Calculated properties

We ran r²SCAN on an O atom (bonded to 1 Ga and 2 Zn; 2.85 Å from the defect) at an O vacancy holding one H (charge -1; as H on metal; the missing O was bonded to 4 Zn; nearest metals Zn at 1.8 Å, Zn at 1.8 Å, Zn at 2.0 Å, Zn at 2.2 Å and Ga at 3.1 Å) in amorphous Ga-Zn oxide (Ga:Zn = 1:2) (remark: such values missed their lab check; a learned potential made the glass; it may ionize in a larger cell; metals trap two of the electrons, and in HSE06 such forms are almost never as stable as charge +1) and found that its ¹⁷O quadrupole coupling constant (C_Q) is 5.08 MHz and its electric-field-gradient (EFG) asymmetry η is 0.32.